Computed values

Sb-doped Σ7 (321)[-111] symmetric tilt grain boundary in bcc Mo, one solute atom per 0.93 nm² | RPBE (remark: the same calculation in r2SCAN missed its lab check) | lowest segregation energy, referenced to a substitutional site in bulk Mo (negative values favour segregation) -0.99 eV